Crystal  Space group  System  Method  Density of states within about 0.2 eV of the Fermi level [states/eV per atom]
BaMnNiP2  I-4m2  +1.5% shear strain between [001] and [100]  rMS-RPBEl  0.398
Mg3Pd2Y  P6/mmm, no. 191  -  r2SCAN+rVV10  0.545
IrCo3Mo4  Pmm2, no. 25  under 4 GPa pressure  LDA  0.930
ε-Ti2N  P42/mnm, no. 136  -  SG4  0.476